Simulation summary

Within rev-vdW-DF2, HBr adsorbed on the clean TaC(100) surface (coverage 0.78 per nm², reacted: split into Br (on Ta) and H (on Ta), 1 Br-H bond opened) (remark: the same calculation in r2SCAN+rVV10 missed its lab check) is found to have a reactive adsorption energy from the gas (negative if exothermic) of -1.67 eV.
Within RPBE-D3//r2SCAN+rVV10, atomic N adsorbed on InP(100)-(2×2), ending in P dimers with one H each (coverage 0.72 per nm², reacted: NH (with H from the surface, on In and P)) (remark: not checked against measurements; other products may be lower) is found to have a reactive adsorption energy from the gas (negative if exothermic) of -4.17 eV.
OH on the (101) surface of α-cristobalite SiO₂ carrying 4.9 Si–H groups per nm² (coverage 0.61 per nm², reacted: its O on 1 Si, H came loose from the slab, and in the surface 1 Si-H bond opened) was studied in RPBE-D3//r2SCAN+rVV10 (remark: not checked against measurements; other products may be lower), where its reactive adsorption energy from the gas (negative if exothermic) equals -1.55 eV.
H₂O₂ adsorbed on the bare (111) facet of Ni (coverage 1.20 per nm², reacted: split into 2 × OH (on Ni), 1 O-O bond opened) was studied in RPBE (remark: the same calculation in r2SCAN+rVV10 missed its lab check; other products may be lower), where its reactive adsorption energy from the gas (negative if exothermic) equals -3.27 eV.
Within r2SCAN+rVV10, GaEt3 adsorbed on bare rutile SnO2(110) (coverage 0.78 per nm², reacted: split into GaC4H10 (on O) and C2H5 (on O), 1 Ga-C bond opened) (remark: not checked against measurements; electrons probably enter the slab's conduction band, so it's sensitive to the cell and method; depends on the slab's thickness; other products may be lower) is found to have a reactive adsorption energy from the gas (negative if exothermic) of -3.57 eV.
XeF₂ adsorbed on the clean GaN(10-10) surface (coverage 1.01 per nm², reacted: split into Xe (unbound) and 2 × F (on Ga), 2 Xe-F bonds opened) was studied in HSE06-D3//r2SCAN+rVV10 (remark: not checked against measurements; other products may be lower), where its reactive adsorption energy from the gas (negative if exothermic) equals -5.26 eV.
Within rev-vdW-DF2, AlEt3 adsorbed on W(110), with half a layer of O in threefold hollows (2×1) (coverage 0.88 per nm², reacted: split into AlC4H10 (on O) and C2H5 (on W), 1 Al-C bond opened) (remark: not checked against measurements; counts from the monomer, though the vapour can be largely dimers; other products may be lower) is found to have a reactive adsorption energy from the gas (negative if exothermic) of -2.39 eV.
Within HSE06-D3//r2SCAN+rVV10, NF₃ adsorbed on the clean Cu₂O(111) surface (coverage 0.81 per nm², reacted: split into NO (with O from the surface, unbound) and 3 × F (on Cu), 3 F-N bonds opened) (remark: not checked against measurements; other products may be lower) is found to have a reactive adsorption energy from the gas (negative if exothermic) of -2.13 eV.
Within r2SCAN+rVV10, acetic acid adsorbed on hydroxylated tetragonal SrTiO3(001), SrO-ended, with 3.3 OH that bridge two Sr and 3.3 lattice OH per nm² (coverage 0.83 per nm², reacted: split into C2H3O2 (on Sr) and H (on O), 1 O-H bond opened) (remark: not checked against measurements; the real surface's reconstruction is left out; the surface is metastable, as it has a lower form; other products may be lower) is found to have a reactive adsorption energy from the gas (negative if exothermic) of -2.16 eV.
acetic acid adsorbed on amorphous Ta2O5 with 4.7 OH per nm² (coverage 0.79 per nm², reacted: split into C2H3O2 (on Ta) and H (on O), 1 O-H bond opened) was studied in RPBE-D3//r2SCAN+rVV10 (remark: not checked against measurements; one small patch, and a learned potential made the glass; the surface is metastable, as it has a lower form; other products may be lower), where its reactive adsorption energy from the gas (negative if exothermic) equals -1.28 eV.
GaEt3 adsorbed on fluorinated β-Ga2O3(010), with 2.9 terminal F and 8.7 bridging F per nm² (coverage 0.73 per nm², reacted: split into GaC4H10 (on F) and C2H5 (on Ga), 1 Ga-C bond opened) was studied in ωB97M-V//r2SCAN+rVV10 (remark: not checked against measurements; the surface is metastable, as it has a lower form; other products may be lower), where its reactive adsorption energy from the gas (negative if exothermic) equals -3.03 eV.
Within HSE06-D3//r2SCAN+rVV10, SiMe3F adsorbed on bare monoclinic HfO2(-111) (coverage 0.76 per nm², reacted: split into SiC3H9 (on O) and F (on Hf), 1 Si-F bond opened) (remark: not checked against measurements; other products may be lower) is found to have a reactive adsorption energy from the gas (negative if exothermic) of -2.24 eV.
B₂H₆ on a chlorinated rutile TiO₂(110) slab with 2.6 terminal and 2.6 bridging Cl per square nanometre (coverage 0.87 per nm², reacted: split into B2H5 (on O) and H (on O), 1 B-H bond opened) was studied in rev-vdW-DF2//r2SCAN+rVV10 (remark: not checked against measurements; depends on the slab's thickness; other products may be lower), where its reactive adsorption energy from the gas (negative if exothermic) equals -1.31 eV.
SiH2(NEt2)2 adsorbed on bare Ti(0001) (coverage 0.64 per nm², reacted: split into SiC8H20N2 (on Ti) and 2 × H (on Ti), 1 Si-H and 1 C-H bonds opened) was studied in rev-vdW-DF2 (remark: the same calculation in r2SCAN+rVV10 missed its lab check), where its reactive adsorption energy from the gas (negative if exothermic) equals -4.69 eV.
Within vdW-DF2, NbCl5 adsorbed on bare CoSi2(111), ending in a Si-Co-Si trilayer (coverage 0.91 per nm², reacted: split into NbCl3 (on Co and Si) and 2 × Cl (on Si), 2 Nb-Cl bonds opened) (remark: not checked against measurements; other products may be lower) is found to have a reactive adsorption energy from the gas (negative if exothermic) of -1.17 eV.
N₂O adsorbed on the bare (111) facet of Al (coverage 0.91 per nm², reacted: split into N2 (unbound) and O (on Al), 1 N-O bond opened) was studied in vdW-DF2 (remark: the same calculation in r2SCAN+rVV10 missed its lab check; other products may be lower), where its reactive adsorption energy from the gas (negative if exothermic) equals -5.50 eV.